We ran RPBE on defect chalcopyrite zinc indium telluride and found that its formation enthalpy is -0.41 eV/atom. Experimentally, Na2O2 (P-62m) has a formation enthalpy of -510.9 kJ/mol, or -1.324 eV/atom (298 K). We ran B3LYP on Na₂O₂ (sodium peroxide) (P6̄2m) and found that its formation enthalpy is -1.22 eV/atom. We ran r2SCANh on BaHo2ZnO5 (Pnma) and found that its formation enthalpy is -3.22 eV/atom. We ran HSE06 hybrid DFT on Rh2 Sn1 Ti1 (I4/mmm) and found that its formation enthalpy is -0.97 eV/atom.